| crystal | symmetry | functional | result |
|---|---|---|---|
| C9H14N4O4 | P21 | HSE06 | theoretical least direct gap 4.66 eV; theoretical band gap with spin-orbit coupling 4.61 eV |
| In2W3O12 | Pbcn | HSE06 | theoretical least direct gap 6.18 eV; theoretical band gap with spin-orbit coupling 6.12 eV; theoretical least direct gap with spin-orbit coupling 6.15 eV |
| RbCrMo2O8 | P-3m1 | r2SCAN+U | theoretical least direct gap 3.09 eV |
| SrEuAg2Te2F2 | P4mm | HSE06 | theoretical least direct gap 2.07 eV |